Calculated properties

Q: What does the study of a defect (r²SCAN, against HSE06's band edges) give for F at an interstitial site in rhombohedral aluminum monoxycarbide (Al₂CO) [R3̄m]?
A: The defect formation enthalpy at mid-gap E_F under the growth conditions most favourable to the defect is 2.65 eV and the ΔE_f of the interstitial (E_F at mid-gap, μ of the pure element) is -2.39 eV.

Task: estimate the the study of a defect (r²SCAN+rVV10, against HSE06's band edges) result for interstitial H in Ba3Al2P4 [Pnma].
Answer: defect formation enthalpy at mid-gap E_F under the growth conditions most favourable to the defect 0.95 eV

Q: What does the study of a defect (r²SCAN, against HSE06's band edges) give for F at an interstitial site in orthorhombic MgCa₃O₄ [Cmmm]?
A: The defect formation enthalpy at mid-gap E_F under the growth conditions most favourable to the defect is 1.82 eV and the ΔE_f of the interstitial (E_F at mid-gap, μ of the pure element) is -1.88 eV.

Task: estimate the the study of a defect (r²SCAN, against HSE06's band edges) result for Mg at an interstitial site in monoclinic Al₂Si₂O₇ [C2/c].
Answer: defect formation enthalpy at mid-gap E_F under the growth conditions most favourable to the defect 1.65 eV and ΔE_f of the interstitial (E_F at mid-gap, μ of the pure element) -0.11 eV